formula & space group & theory & result \\
\hline
Zr4CoP & P4/mcc & r²SCAN & mean spins by Hirshfeld partitioning (Co) 0.27 μB \\
PbAuCl$_{3}$ & P2$_{1}$/c, no. 14 & r2SCAN+rVV10 & electric field gradient (EFG) V$_{zz}$ at gold nuclei -37.0 ×10²¹ V/m²; electric field gradient asymmetry η at the gold nucleus 0.44; absolute value of the nuclear quadrupole coupling constant of gold 489 MHz; highest zero-field quadrupole resonance frequency of the Au nuclei 252 MHz \\